Calculated properties

DFT-PBEsol gives a two-dimensional structure of CrTaSe$_4$ (chromium tantalum selenide) (+1.6% uniaxial strain along a shortest lattice vector) an in-plane strain perpendicular to the loading direction of -0.133 %.
DFT-PBE gives a two-dimensional structure of HfVSe$_2$Te$_2$ (+1% uniaxial strain along a shortest lattice vector) an in-plane strain perpendicular to the loading direction of -0.293 %.